DFT results

Task: estimate the B2GP-PLYP-D3(BJ)//ωB97X-D3(BJ) result for gaseous GeHI3 (name: triiodogermane).
Answer: IE_v 9.45 eV

Task: estimate the r2SCAN+rVV10 on rescaled rev-vdW-DF2 geometries result for one B atom replacing one Si atom 4.4 Å under the Si-terminated (112) face of MoSi2 in its tetragonal form (remark: the same calculation in rev-vdW-DF2 missed its lab check on pure metals).
Answer: substitution energy of B for Si (B referenced to gas-phase BH3 minus 3/2 H2, Si to solid Si) 0.87 eV

Task: estimate the DFT (LDA) result for perovskite SrTiO3 with 7 Ca for Sr in 8 formula units (one quasi-random cell, stress-free, space group Pm, pseudocubic axes a ≤ b ≤ c) (remark: the same calculation in r2SCAN+rVV10 missed its lab check; functionals disagree on how polar it is; the cell is polar, so this may be a frozen ferroelectric's response; omits the quantum motion that keeps real SrTiO3 non-polar).
Answer: a-axis soft-mode frequency 87 cm⁻¹, b-axis soft-mode frequency 87 cm⁻¹, polar soft-mode frequency ωSM along c 109 cm⁻¹, proportion of the ionic dielectric response along a arising from the soft phonon 0.15, soft-mode fraction of the ionic dielectric constant along b 0.46 and soft-mode dielectric strength normalised to the sum over all polar phonons (E ∥ c) 0.13

Q: What does r2SCAN+rVV10 on rescaled rev-vdW-DF2 geometries give for outdiffusion of atomic nitrogen at the aluminum/scandium-terminated Al3Sc(111) surface (θ_N = 1.1 nm⁻², IS: lowest subsurface minimum at depth ≤ 2.15 Å, FS: lowest on-surface minimum) (remark: not checked against measurements)?
A: The ZPE-uncorrected overall barrier is 0.48 eV.

Q: What does r2SCAN+rVV10 give for the reaction Sc-O + H2O → Sc-OH + H-O of one molecule with one Sc-O bond in Sc2O3 in non-crystalline form (reaction at one typical 2.04 Å bond, where the attacked Sc has 5 O ligands and the departing O binds 4 Sc at 88°, 89° and 134° to that bond) (remark: this method missed its lab check on reaction energies; a learned potential made the glass; other bonds change too; the search is unsure in glasses with a metal; the molecule falls apart with no barrier; the attacked bond doesn't fully break)?
A: The reaction energy relative to the gas-phase molecule and the pristine glass (negative = exothermic) is 0.60 eV.

Q: What does hybrid DFT (HSE06) give for Ti on Zn's site in zinc-blende ZnSe (space group F-43m) (remark: this method missed its lab check)?
A: The max. stable charge state q is 2 e and the lowest stable net charge is 0.00 e.

Task: estimate the rev-vdW-DF2 result for *SiFI2 → *SiFI + *I on the Co/Si-terminated CoSi(100) facet (remark: this method missed its lab check).
Answer: activation energy (Ea) relative to the adsorbed reactant state 0.23 eV

Task: estimate the rev-vdW-DF2//PBE0-D3(BJ) result for the gas-phase reaction Al(CH3O)Cl2 → Al(HCHO)Cl + HCl (remark: not checked against measurements).
Answer: reaction enthalpy at 298 K 354.5 kJ/mol

Task: estimate the DFT (r2SCAN) result for the fcc Au bicrystal boundary of Σ3 asymmetric tilt type, (55-1)∥(117), tilt axis [1-10] (remark: this method missed its lab check).
Answer: grain boundary energy 0.226 J m⁻² and V_exc per unit area 0.20 Å

Task: estimate the harmonic transition-state theory on RPBE//rev-vdW-DF2 result for CH2N(a) → HCN(a) + H(a) on the Si-terminated (111) face of CoSi2.
Answer: log10 of the forward rate constant in s⁻¹ at 200 °C 0.4, log10 of the forward rate constant in s⁻¹ at 300 °C 2.6, log10 of the forward rate constant in s⁻¹ at 400 °C 4.1 and log10 of the reverse reaction rate per site in s⁻¹ at unit coverages and 300 °C 4.7

Task: estimate the optB86b-vdW on r2SCAN geometries result for Co on W's site in W (space group Pm-3n) (the lowest of the inequivalent sites).
Answer: local magnetic moment on Co 0.0 μB

Q: What does r2SCAN-D4//ωB97X-D3(BJ) give for gaseous SiS2 (name: silicon disulfide) (remark: this method's mean absolute error is over its lab check's limit)?
A: The IE_v is 10.14 eV.

Q: What does DFT (r2SCAN) give for a Ga atom (bonded to 4 O; 3.93 Å from the defect) at an O vacancy (charge 0; the missing O was bonded to 3 Ga; nearest metals Ga at 1.4 Å, Ga at 1.6 Å, Ga at 2.1 Å, Ga at 2.8 Å and Ga at 3.4 Å) in non-crystalline In–Ga–Zn oxide with [In]:[Ga]:[Zn] = 1:4:1 (remark: not checked against measurements; a learned potential made the glass; with the core hole its sign may differ)?
A: The Ga 1s binding energy shift without final-state effects, relative to the Ga average in the defect-free film is 0.02 eV and the initial-state ΔBE(Ga 1s) vs. the same atom without the defect is 0.01 eV.

Task: estimate the DFT (r2SCAN) result for C at the Σ7 (111) twist grain boundary in fcc Cu (most stable site, one solute atom per 1.16 nm²).
Answer: nearest Cu neighbor distance of the C solute 1.93 Å, QTAIM charge of the C solute -0.97 e and site volume of the C solute from Voronoi tessellation 7.6 Å3

Task: estimate the DFT (r2SCAN) result for W on In's site in InGaZnO4 (space group P2/m) (with its cations ordered, on the In site with 6 O neighbours at a mean 2.19 Å, net spin 0 μB at charge +3 and 1 μB at charge +2).
Answer: generalised configuration coordinate offset ΔQ between the +3 and +2 charge states 7.89 amu^½ Å and largest atomic displacement between the +3 and +2 charge states 0.53 Å

Task: estimate the DFT (r2SCAN) result for La+Nb co-substituted HfO2 with the tetragonal P42/nmc structure (cation-site fractions: 6.25% La, 6.25% Nb) (zero stress, one Hf28La2Nb2O64 special quasirandom structure (SQS)) (remark: not checked against measurements; the tetragonal cell is distorted, and is tetragonal only on average).
Answer: smallest of the three pseudocubic lattice parameters 5.101 Å, middle pseudocubic lattice parameter 5.120 Å and largest pseudocubic lattice parameter 5.227 Å

Task: estimate the B2GP-PLYP-D3(BJ)//ωB97X-D3(BJ) result for the gas-phase dissociation VMe4 → VMe3 + CH3 (remark: not checked against measurements).
Answer: bond strength (BDE, 0 K) 2.34 eV

Q: What does rev-vdW-DF2//r2SCAN+rVV10 give for the reaction SiH4(g) + Cl* → H* + SiH3Cl(g) (exchange with a surface group; the two bonds swap partners) at a surface Ge atom next to Ge on Cl-covered Si(001)-2×1 (2.36 nm² cell) (remark: not checked against measurements; a higher saddle may lie on the way; includes a rearrangement after desorption; other bonds change too; the saddle covers only a later part of the step)?
A: The Ea,overall incl. desorption (largest energy increase from any state to a later one) is 1.29 eV.

Task: estimate the r2SCAN-D4/SMD//B3LYP-D4 result for the aqueous oxidation of the Ge-Si bond of Ge(GeH3)(SiH3)(OH)-SiH3 (a cluster model of SiGe) by H2O2 (3 further explicit waters, etchant at 1 mol/L, multistep oxidation) (remark: this method missed its lab check).
Answer: relative Gibbs energy of the pre-reactive complex (25 °C, separated reactants as zero) 16.9 kJ/mol, ΔG‡(TS1) relative to separated reactants (Si–O formation + 2 H transfers, 25 °C) 67.3 kJ/mol, G_rel of the first intermediate (uncleaved bond) at 25 °C, referenced to the free reactants 48.1 kJ/mol, ΔG of IM2 relative to isolated reactants at 25 °C (bond broken, vacated site empty) 48.2 kJ/mol, Gibbs energy of the third transition state relative to the separated reactants (Ge-O forms and O-O breaks, 25 °C) 53.7 kJ/mol and ΔG of the product complex vs. separated reactants (25 °C) -422.1 kJ/mol

Q: What does hybrid DFT (HSE06) give for an O vacancy near the interface of SiO2 on Si(001) under 1.5% biaxial compression (0.3 Å into the Si from interface 1, at a site bonded to 2 Si) (remark: one site in one model; shallow levels aren't counted)?
A: The thermodynamically stable charge state across the entire band gap of Si is 0.00 e.

Q: What does DD-PBE0 on HSE06 geometries give for Au on Si's site next to B on Si's site in diamond cubic Si (space group Fd-3m) (charge 0, spin 1, about C1 symmetry, nucleus: Si with 4 Si at 2.35 to 2.36 Å, 6.82 Å from the atom with the most spin) (remark: the ground state is unsure; the isotropic part lacks core polarization)?
A: The ²⁹Si isotropic hyperfine coupling constant is -10.8 MHz and the anisotropic ²⁹Si hyperfine constant b (A∥ = a + 2b) is -2.31 MHz.

Task: estimate the r2SCAN with a full core hole result for an O atom (of a hydroxyl; neighbours In at 2.21 Å (which has 6 O), In at 2.25 Å (6 O), In at 2.41 Å (7 O); H at 0.973 Å; 0.97 Å from the defect) at interstitial H (charge +1; as a hydroxyl; nearest metals In at 2.7 Å, In at 2.8 Å, In at 2.8 Å, Ga at 3.0 Å and In at 3.2 Å) in amorphous In-Ga oxide (In:Ga = 3:1) (1 eV broadening, energy scale calibrated to ZnO's measured peak) (remark: not checked against measurements; a learned potential made the glass; includes a lasting rearrangement of the glass).
Answer: oxygen K-edge photoabsorption cross section at peak 1 of 2 1.58 Mb and σ_peak (O K-edge, 2nd of 2 peaks) 0.66 Mb

Q: What does transition-state theory on rev-vdW-DF2//r2SCAN+rVV10 give for MoOCl4 adsorbed on a full inhibitor layer of ethanol (bound by EtOH → C2H5O* + ½ H2; 6.7 per nm²) on bare TiN(100) surface (in-plane cell area 1.78 nm²) (remark: not checked against measurements; each molecule is taken to wait as the bound ion; the adsorbed precursor is ionized, so this holds only at about one per cell; with estimated vibrations)?
A: The Arrhenius Ea for molecular desorption at 400 °C is 1.26 eV, the decadic logarithm of the molecular desorption rate constant in s⁻¹ at 250 °C is 4.4, the decadic logarithm of the molecular desorption rate constant in s⁻¹ at 400 °C is 7.1 and the decadic logarithm of the molecular desorption rate constant in s⁻¹ at 550 °C is 8.8.

Q: What does transition-state theory on optB88-vdW//r2SCAN+rVV10 give for the reaction O-[C5H15N2Si]* + HfCl4 → O-HfCl3* + [C5H15N2Si]Cl at a full inhibitor layer of tris(dimethylamino)(methyl)silane (bound by SiMe(NMe2)3 + H* → SiC5H15N2* + C2H7N; 1.4 per nm²), less one molecule per cell, on OH-terminated amorphous SiO2 (4.1 OH nm⁻²) (A = 1.45 nm², P = 10 Pa) (remark: not checked against measurements; one patch of a glass that a learned potential made; the slab has a lower form; with estimated vibrations)?
A: The log10 k_fwd (k_fwd in s⁻¹, adsorbed reactant) at 250 °C is -5.0.